Simulation summary

| Formula | Space group | Method | Remark | Energy of mixing from Zr2Ge and Ti2Ge in the I4/mcm structure [meV/atom] |
|---|---|---|---|---|
| ZrTiGe | Ima2 | AM05 | doubtful: it includes the strain energy of another functional's geometry | 39.82 |